* Pd$_9$AgBi$_2$ (#123), $\mathrm{O_{i}}^{0}$ defect, 24-atom cell: DFT-r2SCAN greatest distance moved by any host atom 0.288 angstrom
* Y$_2$HfPt$_3$Si$_4$ (#115), $\mathrm{Hf_{i}}^{0}$ defect, 30-atom cell: DFT-r2SCAN greatest distance moved by any host atom 0.952 angstrom
* Rh$_2$Cu$_5$ (#2), $\mathrm{H_{i}}^{0}$ defect, 28-atom cell: DFT-r2SCAN greatest distance moved by any host atom 0.057 angstrom
* MnNi$_{14}$As (#123), $\mathrm{O_{i}}^{0}$ defect, 32-atom cell: DFT-r2SCAN greatest distance moved by any host atom 0.141 angstrom
* Cd$_2$SeTe (#6), $\mathrm{Cu_{i}}^{0}$ defect, 24-atom cell: DFT-r2SCAN greatest distance moved by any host atom 0.210 angstrom
* RuCuAl$_3$ (#107), $\mathrm{H_{i}}^{0}$ defect, 25-atom cell: DFT-r2SCAN greatest distance moved by any host atom 0.282 angstrom
* Hf$_5$Sn$_3$ (#193), $\mathrm{Sn_{i}}^{0}$ defect, 32-atom cell: DFT-r2SCAN greatest distance moved by any host atom 0.243 angstrom
* Hf$_4$NbCN$_4$ (#160), $\mathrm{H_{i}}^{0}$ defect, 30-atom cell: DFT-r2SCAN greatest distance moved by any host atom 0.181 angstrom
* tetragonal Na3SbS4 (P-421c), neutral H interstitial, 32-atom cell: DFT-HSE06 greatest distance moved by any host atom 0.840 angstrom
* CuSbSnS$_4$ (#74), $\mathrm{S_{i}}^{0}$ defect, 28-atom cell: DFT-r2SCAN greatest distance moved by any host atom 1.329 angstrom
* Ni$_6$CuGe (#187), $\mathrm{He_{i}}^{0}$ defect, 24-atom cell: DFT-PBEsol greatest distance moved by any host atom 0.253 angstrom
* Sr2Cu2ZrSe5 (C2/m), neutral Se interstitial, 30-atom cell: DFT-r2SCAN greatest distance moved by any host atom 1.240 angstrom
* HfWO5 (Pm), neutral O vacancy (site 5 of 10), 28-atom cell: DFT-r2SCAN greatest distance moved by any host atom 1.073 angstrom
* Si7C4Ge3 (P1), neutral Si vacancy (site 5 of 7), 28-atom cell: DFT-r2SCAN greatest distance moved by any host atom 1.960 angstrom
* GaB$_2$P$_2$Sb (#156), $\mathrm{B_{i}}^{0}$ defect, 24-atom cell: DFT-r2SCAN greatest distance moved by any host atom 0.770 angstrom
* Rb3KZn2Ge2 (Pm), neutral H interstitial, 32-atom cell: DFT-r2SCAN greatest distance moved by any host atom 0.164 angstrom
* La$_2$YPt$_2$ (#127), $\mathrm{O_{i}}^{0}$ defect, 30-atom cell: DFT-r2SCAN greatest distance moved by any host atom 0.142 angstrom
* HgGaAlS$_3$Se (#1), $\mathrm{H_{i}}^{0}$ defect, 35-atom cell: DFT-r2SCAN greatest distance moved by any host atom 0.379 angstrom
* LaHBr$_2$ (#194), $\mathrm{O_{i}}^{0}$ defect, 32-atom cell: r2SCAN+D3(BJ) greatest distance moved by any host atom 1.220 angstrom
* W$_2$TiMoTe$_8$ (#187), $\mathrm{O_{i}}^{0}$ defect, 36-atom cell: r2SCAN+rVV10 greatest distance moved by any host atom 0.126 angstrom
* Mg$_3$Ir$_2$PtIn$_3$ (#189), $\mathrm{N_{i}}^{0}$ defect, 27-atom cell: DFT-r2SCAN greatest distance moved by any host atom 0.291 angstrom
* Cd$_4$GeSiO$_8$ (#10), $\mathrm{Ge_{i}}^{0}$ defect, 28-atom cell: DFT-r2SCAN greatest distance moved by any host atom 0.567 angstrom
* RbKSn$_2$Bi$_2$ (#156), $\mathrm{H_{i}}^{0}$ defect, 24-atom cell: DFT-r2SCAN greatest distance moved by any host atom 0.593 angstrom
* Ru3Sn2S2 (R-3m), neutral Sn-on-Ru antisite, 28-atom cell: DFT-r2SCAN greatest distance moved by any host atom 0.601 angstrom
* orthorhombic Cu$_2$MnGeS$_4$, $\mathrm{H_{i}}^{0}$ defect, 32-atom cell: DFT-r2SCAN greatest distance moved by any host atom 0.484 angstrom
* Sn$_4$GeSi$_7$ (#8), $\mathrm{V_{Sn}}^{0}$ defect (site 4 of 4), 36-atom cell: DFT-r2SCAN greatest distance moved by any host atom 2.553 angstrom
* W$_4$Ir$_5$Zn (#123), $\mathrm{C_{i}}^{0}$ defect, 40-atom cell: DFT-r2SCAN greatest distance moved by any host atom 0.158 angstrom
* Al₂GaInO₆ (R-3, No. 148), neutral Alᵢ center, cell size N_atoms = 40: DFT-r2SCAN greatest distance moved by any host atom 1.550 angstrom
* Hf$_3$ZrN$_2$ (#164), $\mathrm{N_{i}}^{0}$ defect, 36-atom cell: DFT-r2SCAN greatest distance moved by any host atom 0.128 angstrom
* Sr2Rh4CuSb3 (P-4m2), neutral H interstitial, 30-atom cell: DFT-r2SCAN greatest distance moved by any host atom 0.123 angstrom
* Cd2Zn3S3Se2 (Imm2), neutral S interstitial, 30-atom cell: DFT-PBEsol greatest distance moved by any host atom 1.245 angstrom
* CsMg2Zn2As3 (P-4m2), neutral Ar interstitial, 32-atom cell: DFT-r2SCAN greatest distance moved by any host atom 1.149 angstrom